Simulation summary

When Zn4Ga2O7 (P6_3/mmc) is calculated with GGA-PBEsol, the elastic stiffness coefficient c33 is 279.5 GPa, the elastic stiffness coefficient c44 is 45.07 GPa, the Poisson's ratio ν_H in the Hill approximation is 0.365, the longitudinal acoustic velocity (polycrystalline average) is 6.276 km/s, the transverse acoustic velocity v_T in polycrystalline form is 2.894 km/s and the Debye temperature Θ_D from the average sound velocity is 433.4 K.
When B2 FeRh (Pm-3m) is calculated with r²SCAN, the magnetic moment is 2.20 Bohr magnetons per atom. Measurements on it find a saturation moment per atom of 1.85 μB (CsCl-type, polycrystal, 52.0 at.% Rh; high-temperature ferromagnetic phase, extrapolated to 0 K, magnetization).
We ran GGA-PBE on PtNiSi2 (Pmn2_1) and found that its N(E) within ~0.2 eV of E_F is 0.265 states/eV per atom.
When NaLiTaVO6 (R3) ((11-20) in-plane biaxial strain of +2.4%) is calculated with LDA, the cell volume per atom is 10.6 A^3/atom.